Computed values

r2SCAN ΔSCF on r2SCAN+rVV10 geometries predicts that a surface Hf atom (bonded to 5 O and N, and to Cl of the adsorbate; 1.2 Å below the adsorbate-free surface's top heavy atom) beside reacted Cl2 (split into Cl (on Hf) and Cl (on N)) on monoclinic HfO₂(001) after amination, with bridge-bonded NH₂ at 3.8 nm⁻² and bridge-bonded OH at 3.8 nm⁻² (areal coverage of 0.95 per square nanometer) (remark: its lab check passed, but had no case like this; the surface is metastable, as it has a lower form; its calibration, in a metal, may not carry over; other products may be lower; less sure for a transition metal in a compound) has an E_B(Hf 4f7/2) (adsorbate-free surface E_vac = 0, calibrated to one experimental line) of 20.96 eV.